Simulation summary

We ran r2SCAN + transition-state theory with r2SCAN vibrations on the Al adatom on Al/Lu-terminated C15 Al2Lu(110) (ideal surface with the energetically preferred termination) (remark: this method missed its lab check on pure metals' adatoms; a lower path may exist; uses lower magnetic states in which it wasn't relaxed; a lower electronic state may exist; this ideal face wouldn't be stable in equilibrium) and found that its log10 of the surface-defect hopping diffusivity in cm²/s at 300 °C, transverse to [-110] is -18.3. When Al vacancy in RhAl (space group Pm-3m) is calculated with r2SCAN + transition-state theory with r2SCAN vibrations (remark: this method missed its lab check on diffusion in compounds), the log10(D_defect / cm² s⁻¹) at 300 °C is -20.7. We ran r2SCAN + transition-state theory with r2SCAN vibrations on V_Zr in zirconium silicide ZrSi (space group Cmcm, no. 63) (remark: this method missed its lab check on diffusion in compounds; a lower path may exist) and found that its lg D of the migrating defect in the [010] direction (b axis), D in cm² s⁻¹, 300 °C is -41.1. We ran r2SCAN + transition-state theory with r2SCAN vibrations on complex of one Si atom on an Ir site and one Ir vacancy in iridium silicide IrSi (space group Pnma, no. 62) (remark: this method missed its lab check on diffusion in compounds; the perfect crystal would probably distort at 0 K; a lower path may exist; the crystal distorts easily, so it may depend on the cell) and found that its log10(D_defect,a / cm² s⁻¹) at 300 °C is -31.8. We ran r2SCAN + transition-state theory with r2SCAN vibrations on the Rh vacancy on Si-terminated B20 RhSi(111) (ideal surface with the energetically preferred termination) (remark: this method missed its lab check on pure metals' adatoms; a lower path may exist; this ideal face wouldn't be stable in equilibrium) and found that its log₁₀(D_d / cm² s⁻¹) at 300 °C is -18.5, its log10(δD_s / cm³ s⁻¹) at 100 °C, stoichiometric crystal is -57.7, its log10(δD_s / cm³ s⁻¹) at 300 °C, stoichiometric crystal is -39.8 and its log10(δD_s / cm³ s⁻¹) at 400 °C, stoichiometric crystal is -34.9. We ran RPBE + transition-state theory with r2SCAN vibrations on the Al vacancy on Al/Cu-terminated θ-CuAl2(101) (most stable of the surface-atom displacements tried in the original surface cell) (remark: the same calculation in r2SCAN missed its lab check on pure metals' adatoms; its lowest form is Al vacancy plus Al on Cu's site plus Cu on Al's site; this form of the face wouldn't be stable in equilibrium; the path runs obliquely to this direction) and found that its log10 of the surface-defect hopping diffusivity in cm²/s at 300 °C, transverse to [-1-11] is -6.4. When the Si adatom on Si-terminated C54 TiSi2(011) (top atoms shifted to the lowest form found in the cut's own cell, with a the shortest axis and c the longest) is calculated with PBEsol + transition-state theory with r2SCAN vibrations (remark: the same calculation in r2SCAN missed its lab check on pure metals' adatoms; its lowest form is Si vacancy plus 2 × Si adatom; a lower path may exist; this form of the face wouldn't be stable in equilibrium), the log10 of the surface-defect hopping diffusivity in cm²/s at 300 °C, transverse to [-100] is -10.3. We ran RPBE + transition-state theory with r2SCAN vibrations on the Si vacancy on the Nb/Si-terminated (11-20) surface of C40 NbSi2 (ideal surface with the energetically preferred termination) (remark: the same calculation in r2SCAN missed its lab check on pure metals' adatoms; its lowest form is Si vacancy plus Si on Nb's site plus Nb on Si's site; this ideal face wouldn't be stable in equilibrium) and found that its log10 of the defect diffusion coefficient along [001] in cm²/s at 300 °C is -16.0, its common logarithm of the surface mass-transport product δD (cm³/s) for diffusion along [001] in stoichiometric material at 100 °C is -47.4, its common logarithm of the surface mass-transport product δD (cm³/s) for diffusion along [001] in stoichiometric material at 300 °C is -33.7 and its common logarithm of the surface mass-transport product δD (cm³/s) for diffusion along [001] in stoichiometric material at 400 °C is -29.8. When the Al adatom on Al/Au-terminated P21/m AuAl(10-1) (ideal cut, lowest-energy termination, cell with β = 92°) is calculated with PBEsol + transition-state theory with r2SCAN vibrations (remark: the same calculation in r2SCAN missed its lab check on pure metals' adatoms; may depend on the cell's size; this ideal face wouldn't be stable in equilibrium), the log10 of the defect diffusion coefficient along [010] in cm²/s at 300 °C is -4.0. We ran RPBE + transition-state theory with r2SCAN vibrations on a surface Al vacancy on Al/Zr-terminated ZrAl(001) (CrB structure) (non-reconstructed surface) (remark: the same calculation in r2SCAN missed its lab check on pure metals' adatoms; this ideal face wouldn't be stable in equilibrium) and found that its log10 of the defect diffusion coefficient along [100] in cm²/s at 300 °C is -9.2, its common logarithm of the surface mass-transport product δD (cm³/s) for diffusion along [100] in stoichiometric material at 100 °C is -29.7, its common logarithm of the surface mass-transport product δD (cm³/s) for diffusion along [100] in stoichiometric material at 300 °C is -23.0 and its common logarithm of the surface mass-transport product δD (cm³/s) for diffusion along [100] in stoichiometric material at 400 °C is -21.1. When the Nb adatom on Al/Nb-terminated D022 Al3Nb(112) (ideal cut) is calculated with r2SCAN + transition-state theory with r2SCAN vibrations (remark: this method missed its lab check on pure metals' adatoms; its lowest form is Nb on Al's site plus Al adatom; a lower path may exist; uses lower magnetic states in which it wasn't relaxed), the log10 of the defect diffusion coefficient along [11-1] in cm²/s at 300 °C is -14.6, the common logarithm of the surface mass-transport product δD (cm³/s) for diffusion along [11-1] in stoichiometric material at 100 °C is -58.9, the common logarithm of the surface mass-transport product δD (cm³/s) for diffusion along [11-1] in stoichiometric material at 300 °C is -41.5 and the common logarithm of the surface mass-transport product δD (cm³/s) for diffusion along [11-1] in stoichiometric material at 400 °C is -36.7. We ran r2SCAN + transition-state theory with r2SCAN vibrations on V_Al-V_Y divacancy in intermetallic Al3Y (space group P6_3/mmc, no. 194) (remark: this method missed its lab check on diffusion in compounds; a lower path may exist) and found that its log10 of the defect diffusion coefficient along the c axis in cm²/s at 300 °C is -17.7. We ran RPBE + transition-state theory with r2SCAN vibrations on complex of one Si atom on an Y site and one Y vacancy in yttrium silicide YSi (space group Cmcm, no. 63) (remark: the same calculation in r2SCAN missed its lab check on diffusion in compounds; a lower path may exist) and found that its log10 of the defect diffusion coefficient along the c axis in cm²/s at 300 °C is -15.5. When Hf_i in hafnium silicide HfSi2 (space group Cmcm, no. 63) is calculated with r2SCAN + transition-state theory with r2SCAN vibrations (remark: this method missed its lab check on diffusion in compounds; its lowest form is Hf on Si's site plus Si interstitial; a lower path may exist), the log10 of the defect diffusion coefficient along the c axis in cm²/s at 300 °C is -12.4. We ran r2SCAN + transition-state theory with r2SCAN vibrations on V_Pt-V_Al divacancy in intermetallic Pt2Al3 (space group P-3m1, no. 164) (remark: this method missed its lab check on diffusion in compounds; a lower path may exist; an unusually large prefactor, for which the harmonic approximation is untested) and found that its log10 of the defect diffusion coefficient along the c axis in cm²/s at 300 °C is -21.5. When interstitial Mo in Al5Mo (space group R-3c) is calculated with RPBE + transition-state theory with r2SCAN vibrations (remark: the same calculation in r2SCAN missed its lab check on diffusion in compounds; its lowest form is Mo on Al's site plus Al interstitial; a lower path may exist), the log10 D_defect (cm²/s) at 300 °C, in-plane (⊥ c) is -8.0. We ran PBEsol + transition-state theory with r2SCAN vibrations on complex of one Al atom on an Os site and one Os vacancy in intermetallic Os2Al3 (space group I4/mmm, no. 139) (remark: the same calculation in r2SCAN missed its lab check on diffusion in compounds; uses lower magnetic states in which it wasn't relaxed) and found that its log10 D_defect (cm²/s) at 300 °C, in-plane (⊥ c) is -23.4.